Simulation summary

crystal & symmetry & system & method & remark & result \\
\hline
ScAg5As & P4/mmm & - & MACE-MPA-0 (machine-learned potential) & without LO-TO splitting & highest optical phonon frequency at Γ 161 cm^-1 \\
HgMg2Zn2SeTe4 & Cm & +2% biaxial strain in the (010) plane, other dimensions held & HSE06 & - & theoretical minimum direct band gap 1.001 eV \\
AlCo$_{2}$Mn & Fm-3m & +0.75% biaxial strain in the (001) plane & PBEsol & - & average volume per atom 11 Å3/atom \\
TeF$_{6}$ & Im-3m & at 6 GPa & GW (G₀W₀@PBE) & - & theoretical band gap 9.7 eV \\